{"formula": "a shorted capacitor of wurtzite Zn0.67Mg0.33O (0001) between Ni-ended NiAl(001) electrodes", "case": "8 cation planes thick, ordered alloy with zigzag chains of the rarer cation, CsCl-type NiAl strained to fit the film, abrupt single-domain model", "xc": "r²SCAN+rVV10", "remark": "not checked against measurements", "principal strain ε_min of the electrode constrained to the film lattice (negative if compressive) [%]": -1.9, "first principal strain ε_1 of the electrode lattice-matched to the film (tension positive) [%]": 2.0}